Calculated properties

1. SnNa<sub>2</sub>Br<sub>4</sub> [Cmmm, #65]: HSE06 CBM effective mass 0.53 m0
2. In<sub>8</sub>N<sub>3</sub>As<sub>4</sub>Sb [P3m1, #156]: MACE-MPA-0 (machine-learned potential) (remark: without LO-TO splitting) highest phonon wavenumber at q = 0 (without LO–TO splitting) 509 cm^-1
3. Ni<sub>4</sub>PdCoPt<sub>2</sub>Si<sub>4</sub> [Amm2, #38]: r2SCAN D(E) averaged from about 0.4 eV below to about 0.4 eV above E<sub>F</sub> 0.335 states/eV per atom
4. Ge<sub>2</sub>Bi<sub>2</sub>S<sub>5</sub> [P-3m1, #164], (0001)-plane biaxial strain: +2.4%: HSE06 calculated smallest direct gap 1.048 eV, median optical transition energy 3.226 eV
5. ZrY<sub>2</sub>C<sub>3</sub> [P-3m1, #164]: LAK D(E) averaged from about 0.2 eV below to about 0.2 eV above E<sub>F</sub> 0.595 states/eV per atom
6. TiPdAu [I4mm], -3% uniaxial strain along [110]: SevenNet-l3i5 (machine-learned potential) energy relative to the unstrained structure 7.408 meV atom⁻¹, tension-positive uniaxial stress -4.927 GPa
7. GaAg<sub>7</sub> [Fmmm, #69]: OFR2 D(E) averaged from about 0.2 eV below to about 0.2 eV above E<sub>F</sub> 0.280 states/eV per atom
8. NiRhSi<sub>3</sub>Ge [P2/m, #10]: LDA (remark: doubtful: it includes the strain energy of another functional's geometry) energy relative to the Pm ordering 13.15 meV atom⁻¹
9. cubic perovskite lead titanium oxide: MACE-MPA-0 (machine-learned potential) formation energy -2.43 eV/atom [experiment: PbTiO3 (distorted CaTiO3 type, P4mm): formation enthalpy -286.5 kcal/mol (298 K)]
10. GaNiAuPt [P4/nmm, #129]: r2SCAN D(E) averaged from about 0.2 eV below to about 0.2 eV above E<sub>F</sub> 0.422 states/eV per atom
11. CCl<sub>2</sub>Se<sub>4</sub> [Pna2<sub>1</sub>, #33]: DD-r²SCANH calculated smallest direct gap 3.137 eV
12. InCu<sub>3</sub>Se<sub>6</sub> [Cmmm, #65]: PBEsol formation energy -0.07 eV/atom